## InGeTe3 in P21/m
optB86b-vdW results
density of electronic states g(E) within roughly 0.2 eV on either side of the Fermi level: 0.360 states/eV per atom

## Ir12CoRu2 in I4/m
PET-OMat-S (machine-learned potential) results
E_f: -0.01 eV/atom

## Hf5Ga2Sb in Fmmm, As_{Sb}, 1 in 4
r2SCAN results
lattice parameter a: 10.06 angstrom
b lattice parameter: 10.07 angstrom
c: 12.46 angstrom
average distance from the dopant site to its 10 nearest neighbors: 2.928 angstrom
volumetric strain based on volume per atom: -1.187 %

## Sr2CuO2Br(11-20) in R-3m, 6.0 Å film
PBEsol results
ionization potential (IP): 3.10 eV